Simulation summary

- dehydrated surface of amorphous SiO2 bearing strained, exposed Si centers and 1.4 free OH groups per square nanometer, reaction RuO4 → RuO3* + O* (opening one of the surface's Si-O bonds), 1.45 nm² surface unit cell, gas-phase pressure of 10 Pa: transition-state theory on rev-vdW-DF2//r2SCAN+rVV10 (remark: this method missed its lab check on sticking probabilities; a higher saddle may lie on the way; an unconfirmed saddle; one patch of a glass that a learned potential made; the slab has a lower form; with estimated vibrations) log10 of the forward rate constant from the adsorbed state (s⁻¹) at 250 °C 5.7